According to r²SCAN+rVV10, an M-phase (P21/c) HfO2 (001) film with 6 layers of metal ions and vacuum on both sides (clean surface) (remark: not checked against measurements; rough) has an energy of a triplet state above the singlet of 4.6 eV.

At the r²SCAN+rVV10 level, a free-standing (100) slab of polar orthorhombic (Pca21) Hf0.5Zr0.5O2 with 6 cation layers (each surface takes up 1 O as peroxide per 26 Å² cell, polar direction c, Hf and Zr ordered in alternate layers) (remark: not checked against measurements; rough) shows an energy of a triplet state above the singlet of 3.9 eV.